DFT results

Within ωB97M-V//ωB97X-D3(BJ), the capture of a free electron by vapor-phase GeF₄(NH₃) with dissociation to GeF₄⁻ + NH₃ (remark: not checked against measurements) is found to have a thermochemical threshold energy at 0 K of -0.78 eV.

The v(N)-Al(Si) associate in β-silicon nitride (charge-state-specific ground-state geometry) was studied in HSE (remark: not checked against measurements), where its lowest principal value of the elastic dipole (positive if it expands the crystal) (charge 0) equals -4.2 eV, its middle principal value of the elastic dipole (positive if it expands the crystal) (charge 0) equals -0.2 eV and its highest principal value of the elastic dipole (positive if it expands the crystal) (charge 0) equals 3.4 eV.

Within HSE, STHs (O-O peroxide defect, q = +2) in a-In-Zn-O (In/Zn = 1/5) (in the few-Å vicinity of a VBM O atom, initially threefold coordinated by Zn (1.89, 1.91, 1.93 Å)) (remark: a learned potential made the glass; not checked against measurements, and a related check on crystals missed; one site in one model) is found to have a transition level below conduction band (+2/0) of 1.64 eV and a transition level above valence band (+2/0) of 0.41 eV.

Within PBEsol (partly with r2SCAN force constants) + T-matrix and Boltzmann transport, S on Si's site in diamond cubic Si (space group Fd-3m) (charge +1, 1 unpaired electron, no free-carrier scattering) (remark: the same calculation in r2SCAN missed its lab check on dopants that give free carriers; leaves out scattering by the defect's spin or reorientation; from a small supercell, whose images affect the defect strongly) is found to have a lattice thermal conductivity at 300 K (1e17 defects/cm³) of 131 W/(m K), a lattice thermal conductivity at 300 K (1e18 defects/cm³) of 129 W/(m K), a lattice thermal conductivity at 300 K (1e19 defects/cm³) of 115 W/(m K) and a lattice thermal conductivity at 300 K (1e20 defects/cm³) of 71.1 W/(m K).

An In atom (bonded to 6 O; 3.91 Å from the defect) at interstitial H (charge -1; as H on metal; nearest metals In at 1.8 Å, Ga at 2.6 Å, Zn at 2.7 Å, Zn at 2.7 Å and In at 2.7 Å) in amorphous In-Ga-Zn-O (In:Ga:Zn = 2:1:1) was studied in r²SCAN (remark: not checked against measurements; a learned potential made the glass; usually not the lowest form at this charge; includes a lasting rearrangement of the glass; without the cell's charged background, about 0.2 eV higher per unit of positive charge; with the core hole its sign may differ), where its initial-state In 1s binding-energy shift (relative to its element's mean in the defect-free film) equals -0.36 eV and its initial-state In 1s binding-energy shift (relative to the same atom without the defect) equals -0.28 eV.

the gas-phase dissociation W(O)Me2 → W(O)Me + CH3 was studied in r2SCAN-D4//ωB97X-D3(BJ) (remark: not checked against measurements; a ground state's spin is unsure), where its bond dissociation energy at 0 K equals 3.15 eV.

Within PBE0-D4//rev-vdW-DF2, gaseous ZnC10H23NO in the saturated vapor over solid Zn2(C8H18NO)2(Et)2 (C8H18NO has SMILES CC(CC(C)(C)[O-])N(C)C) (molecular crystal, space group P-1, 1 formula unit per primitive cell) (remark: the same calculation in rev-vdW-DF2 missed its lab check on differences between like compounds; melting and decomposition are ignored; this method overstates metal-organics' vapor pressures, on average over tenfold) is found to have a mole fraction (at the temperature where the vapor pressure is 1 Torr) of 3.5e-05.

An H atom (of a hydroxyl; nearest O at 0.971 and 2.15 Å; its O has Zn at 2.03 Å (which has 4 O), Zn at 2.11 Å (4 O), Zn at 2.12 Å (4 O)) at interstitial H (charge +1; as a hydroxyl; nearest metals Zn at 2.5 Å, Zn at 2.6 Å, Zn at 2.6 Å, In at 2.7 Å and In at 3.2 Å) in a-InGaZnO₄ at a low density of 5.24 g/cm³ was studied in r²SCAN (remark: such values missed their lab check, which had only other elements; a learned potential made the glass; includes a lasting rearrangement of the glass), where its quadrupole coupling C_Q of ²H equals 0.282 MHz and its field-gradient asymmetry η equals 0.03.

the H-transfer step from adsorbed CH₃OH to the Ir(211) surface, CH₃OH* → CH₃O* + H* was studied in harmonic transition-state theory on r2SCAN+rVV10//rev-vdW-DF2 (remark: the same calculation in rev-vdW-DF2 missed its lab check on barriers), where its log10 of the forward rate constant in s⁻¹ (200 °C) equals 7.7, its log10 of the forward rate constant in s⁻¹ (300 °C) equals 8.6, its log10 of the forward rate constant in s⁻¹ (400 °C) equals 9.2, its log10 of the backward rate constant in s⁻¹ (300 °C, per site at unit coverages) equals 0.5 and its log10 of the reaction probability per collision from the gas (300 °C) equals 0.0.

Within DD-PBE0 on r2SCAN+rVV10 geometries, anatase TiO2 with 1 Ca for Ti and 2 Ta for Ti in 8 formula units (lowest arrangement found, stress-free, space group P1) (remark: not checked against measurements) is found to have a computed band gap of 3.7 eV.

gaseous MoCp2(OH) (name: bis(cyclopentadienyl)(hydroxo)molybdenum) was studied in ωB97X-D3(BJ), where its zero-point energy equals 5.006 eV.

CH3CH(CH3)NH2 adsorbed on Al-terminated θ-CuAl2(001) was studied in rev-vdW-DF2, where its shortest bond from adsorbate N to surface Al equals 2.07 Å, its C-C bond length within the adsorbate equals 1.52 Å and its C-N bond length within the adsorbate equals 1.50 Å.

A C atom (in C4H9S; bonded to 2 H, C and S) of reacted BuSH (split into C4H9S (on Rh) and H (on Rh)) on bare Rh(111) slab (at a coverage of 1.01/nm²) was studied in r2SCAN+rVV10 (remark: other products may be lower), where its bond length C-H equals 1.09 Å, its bond length C-C equals 1.52 Å, its bond length C-S equals 1.85 Å and its height above the adsorbate-free surface's top heavy atom equals 3.4 Å.

An N atom (bonded to 3 C; one of 2 alike) of intact adsorbed 1,3-dimethylimidazol-2-ylidene on non-crystalline SiO₂ carrying 4.1 Si-CH₃ terminations per nm² of surface (at a coverage of 0.69/nm²) was studied in HSE06 ΔSCF on r2SCAN+rVV10 geometries (remark: not checked against measurements; one small patch, and a learned potential made the glass), where its core-level N 1s binding-energy shift (relative to N bonded to 3 C in gaseous IMe) equals 0.75 eV.

perovskite-structured LaAlO₃ (I4/mcm film in (001) orientation, strained -3% along both in-plane directions) was studied in r2SCAN+rVV10 (remark: not checked against measurements), where its computed band gap equals 3.5 eV.

an adlayer of MoCp on Mo(110) (cell cross-section 1.12 nm^2) was studied in r2SCAN+rVV10//rev-vdW-DF2 (remark: not checked against measurements), where its mean formation energy per adsorbate (0.9 per nm², against Mo(s), CH4(g) and H2(g)) equals 5.57 eV, its mean formation energy per adsorbate (2.7 per nm², against Mo(s), CH4(g) and H2(g)) equals 4.92 eV, its mean formation energy per adsorbate (3.6 per nm², against Mo(s), CH4(g) and H2(g)) equals 5.06 eV and its mean formation energy per adsorbate (4.5 per nm², against Mo(s), CH4(g) and H2(g)) equals 5.49 eV.

The Hᵢ-v(Zn) associate in wurtzite zinc oxide (space group P6₃mc, no. 186) (charge 0, spin 1/2, about C1 symmetry, nucleus: O with 3 Zn at 2.00 to 2.01 Å, with the most spin) was studied in DD-PBE0 on HSE06 geometries, where its isotropic ¹⁷O hyperfine coupling a equals -50.3 MHz, its axial ¹⁷O hyperfine coupling b (A∥ = a + 2b) equals -121 MHz, its quadrupole coupling eQVzz/h of ¹⁷O equals -12.7 MHz and its net spin on the atom (in its Voronoi cell) equals 0.819 electrons.

Bis(ethylcyclopentadienyl)ruthenium adsorbed on a full inhibitor layer of (dimethylamino)trimethylsilane (bound by SiMe3(NMe2) → SiC4H12N* + CH3*; 0.9 per nm²) on Al₂O₃ (amorphous, bare surface) (simulation cell cross-section 1.11 nm²) was studied in transition-state theory on rev-vdW-DF2//r2SCAN+rVV10 (remark: not checked against measurements; one patch of a glass that a learned potential made; with estimated vibrations), where its Arrhenius activation energy of molecular desorption (250 °C) equals 1.00 eV, its log10 of the rate constant of molecular desorption in s⁻¹ (150 °C) equals 6.3, its log10 of the rate constant of molecular desorption in s⁻¹ (250 °C) equals 8.6 and its log10 of the rate constant of molecular desorption in s⁻¹ (350 °C) equals 10.1.

Within scalar-relativistic Hartree-Fock, a pair of neutral Ca and Xe atoms in vacuum (lowest electronic state found, relative to the separated-atom limit) (remark: not checked against measurements) is found to have an interaction energy (0.25 Å apart) of 11019.3 eV, an interaction energy (0.3 Å apart) of 7148.6 eV, an interaction energy (0.35 Å apart) of 4832.0 eV, an interaction energy (0.4 Å apart) of 3405.8 eV, an interaction energy (0.45 Å apart) of 2489.7 eV and an interaction energy (0.5 Å apart) of 1866.0 eV.

Within DD-r2SCAN, Ta on Hf's site in HfZrO4 (space group Pc) (an ordered alloy, in its lowest form at each charge) (remark: the supercell may bias an open shell's anisotropy; not checked against measurements) is found to have a slope of the formation energy with tensile biaxial strain in the (001) plane (charge -1, Fermi level at the valence band top) of -19 meV/% and a slope of the formation energy with tensile strain under uniaxial stress along [100] (charge -1, Fermi level at the valence band top) of 28 meV/%.

Within PBE0-D3(BJ), the gas-phase reaction AlCl2(NEt2) → AlCl(NEt2) + Cl (remark: not checked against measurements) is found to have a bond dissociation enthalpy at 298 K of 481.7 kJ/mol and a reaction entropy at 298 K and 1 bar of 142 J/(mol K).

the reaction Al(C2H5)2(Cp)* → Al(C2H5)(Cp)* + C2H5* on Al/Sc-terminated Al3Sc(111) was studied in optB88-vdW//rev-vdW-DF2 (remark: this method puts whole depositions too far uphill), where its reaction energy (each species adsorbed separately) equals -0.12 eV.

Within r2SCAN with HSE06 band edges, the Oᵢ defect in rutile magnesium fluoride (space group P4₂/mnm, no. 136) (remark: a lower state may be missing) is found to have a zero phonon line (electron capture at charge 0) of 4.80 eV, a relaxation energy (electron capture at charge 0) of 4.53 eV, a mean phonon energy (electron capture at charge 0) of 101 meV, a lower bound on the Huang Rhys factor (electron capture at charge 0) of 44.7 and a classical barrier to nonradiative capture (electron capture at charge 0) of 0.00 eV.

Within optB88-vdW//rev-vdW-DF2, cyclo[CH(O)CH₂CHCHCHCH]_ad + O_ad → cyclo[CCHCH₂CH(O)CHCH]_ad + OH_ad on the (101̄5) surface of Ru (remark: the same calculation in rev-vdW-DF2 missed its lab check) is found to have an activation barrier from the separately adsorbed reactants of 1.46 eV.